KIrF6 (R-3m), (11-20) surface, 15.2 Å film; r²SCAN; electron affinity: 7.24 eV
YAgSe2 (P-3m1), (11-20) surface, 8.0 Å film; mBEEF; electron affinity: 3.71 eV